Simulation summary

Task: estimate the HISS result for interstitial hydrogen near the interface between amorphous Al2O3 and the underlying amorphous SiO2 (within amorphous Al2O3, 4.9 Å off interface 2, attached to 1 O in charge state q = +1, to 2 Al in charge state q = -1) (remark: one site in one model; shallow levels aren't counted; includes a wider rearrangement of the stack).
Answer: energetically favored charge state with the Fermi level at the top of the valence band of amorphous Al2O3 1 e and thermodynamically stable charge state for EF at the a-Al2O3 CBM -1 e